Simulation summary

amorphous Ge22As9Se62S7 | r2SCAN with HSE06's shift (remark: a learned potential made the glass; this method failed a lab check: Tauc gap, between like materials) | calculated optical band gap (Tauc): 1.80 eV
a-Si<sub>0.52</sub>Sr<sub>0.39</sub>Mg<sub>0.09</sub>O<sub>1.52</sub> | r2SCAN with HSE06's shift (remark: a learned potential made the glass) | calculated optical band gap (Tauc): 6.04 eV | n at 633 nm: 1.630